First-principles data

When the reaction Si-OH + H2S → Si-SH + H2O of one molecule with one Si-OH bond in amorphous SiO<sub>2</sub> with one OH group per six Si atoms (Si<sub>36</sub>O<sub>75</sub>H<sub>6</sub> model) (at one 1.61 Å bond picked as typical, with the attacked Si bonded to 4 O, and the leaving O to 1 H and 1 Si at an angle of 120° to the bond) is calculated with PBE0-D3(BJ) on r2SCAN+rVV10 geometries (remark: the glass is a bond-switching model), the theoretical zone-center band gap of the bare supercell before adding the molecule is 8.18 eV, the theoretical Γ-point band gap of the supercell in the pre-reaction complex is 6.60 eV, the theoretical supercell bandgap at the Γ point in the transition state is 7.04 eV and the theoretical zone-center band gap of the reacted supercell is 6.62 eV. We ran r2SCAN+rVV10 on the reaction Si-O + H2 → Si-H + H-O of one molecule with one Si-O bond in amorphous Zn2SiO4 (at one 1.62 Å bond picked for a low transition state, with the attacked Si bonded to 4 O, and the leaving O to 1 Si and 2 Zn at angles of 120° and 141° to the bond) (remark: a learned potential made the glass; reducing the cations instead may be far more favourable; the attacked bond doesn't fully break) and found that its theoretical supercell bandgap at the Γ point in the transition state is 1.83 eV and its theoretical zone-center band gap of the reacted supercell is 2.84 eV. We ran PBE0-D3(BJ) on r2SCAN+rVV10 geometries on the reaction Sr-O + NH3 → Sr-NH2 + H-O of one molecule with one Sr-O bond in amorphous SrTiO3 (at one 2.79 Å bond picked as typical, with the attacked Sr bonded to 8 O, and the leaving O to 3 Ti and 2 Sr at angles of 75°, 83°, 88° and 161° to the bond) (remark: a learned potential made the glass) and found that its theoretical zone-center band gap of the bare supercell before adding the molecule is 5.65 eV and its theoretical Γ-point band gap of the supercell in the pre-reaction complex is 5.56 eV. When the reaction Si-O + H2 → Si-H + H-O of one molecule with one Si-O bond in amorphous SiO2 of low density (at one 1.62 Å bond picked for a low transition state, with the attacked Si bonded to 4 O, and the leaving O to 2 Si at an angle of 129° to the bond) is calculated with r2SCAN+rVV10 (remark: the glass is a bond-switching model), the theoretical zone-center band gap of the bare supercell before adding the molecule is 6.31 eV, the theoretical Γ-point band gap of the supercell in the pre-reaction complex is 6.33 eV, the theoretical supercell bandgap at the Γ point in the transition state is 6.08 eV and the theoretical zone-center band gap of the reacted supercell is 6.18 eV. When the reaction Se-Se + H2O → Se-OH + H-Se of one molecule with one Se-Se bond in non-crystalline As<sub>2</sub>Se<sub>3</sub> (at one 2.36 Å bond picked for a low transition state, with the attacked Se bonded to 1 Se and 1 As, and the leaving Se to 1 Se and 1 As at an angle of 99° to the bond) is calculated with PBE0-D3(BJ) on r2SCAN+rVV10 geometries (remark: a learned potential made the glass), the theoretical zone-center band gap of the bare supercell before adding the molecule is 2.72 eV, the theoretical Γ-point band gap of the supercell in the pre-reaction complex is 2.67 eV and the theoretical zone-center band gap of the reacted supercell is 2.63 eV. We ran PBE0-D3(BJ) on r2SCAN+rVV10 geometries on the reaction Si-N + HCl → Si-Cl + H-N of one molecule with one Si-N bond in hydrogenated silicon-rich silicon nitride (SRN, a-SiN:H, H atomic fraction 13%) represented by Si<sub>52</sub>N<sub>56</sub>H<sub>16</sub> (at one 1.71 Å bond picked as typical, with the attacked Si bonded to 4 N, and the leaving N to 3 Si at angles of 105° and 117° to the bond) (remark: the glass is a bond-switching model) and found that its theoretical zone-center band gap of the bare supercell before adding the molecule is 3.99 eV and its theoretical Γ-point band gap of the supercell in the pre-reaction complex is 3.97 eV. We ran PBE0-D3(BJ) on r2SCAN+rVV10 geometries on the reaction Zr-O + HCl → Zr-Cl + H-O of one molecule with one Zr-O bond in non-crystalline Zr<sub>2</sub>Al<sub>2</sub>O<sub>7</sub> (at one 2.17 Å bond picked for a low transition state and for a low product, with the attacked Zr bonded to 7 O, and the leaving O to 1 Al and 2 Zr at angles of 99° and 138° to the bond) (remark: a learned potential made the glass) and found that its theoretical zone-center band gap of the bare supercell before adding the molecule is 5.81 eV. We ran PBE0-D3(BJ) on r2SCAN+rVV10 geometries on the reaction Si-C + HBr → Si-Br + H-C of one molecule with one Si-C bond in H-free a-SiO_xC_y with 9 at.% C (cell composition Si<sub>42</sub>C<sub>10</sub>O<sub>64</sub>) (at one 1.89 Å bond picked as typical, with the attacked Si bonded to 3 O and 1 C, and the leaving C to 4 Si at angles of 107°, 114° and 117° to the bond) (remark: the glass is a bond-switching model; the molecule splits at another bond first) and found that its theoretical zone-center band gap of the reacted supercell is 6.36 eV.